crystal & space group & case & theory & D(E) averaged from about 0.4 eV below to about 0.4 eV above EF [states/eV per atom] \\
\hline
Ir₂Pt intermetallic & P3̄m1 & point defect Ag_{Pt}, 1 of 9 replaced & r2SCAN & 1.081 \\